Computed values

According to DFT-HSE06, KRuO4 [I41/a] has a theoretical lowest direct bandgap of 1.76 eV.
At the HSEsol level, Cs$_{16}$Ag$_8$In$_7$BrCl$_{48}$ [I4/mmm] shows a density of 4.08 g/cc and a signed distance to the hull of all other phases (positive above) of 18 meV/atom.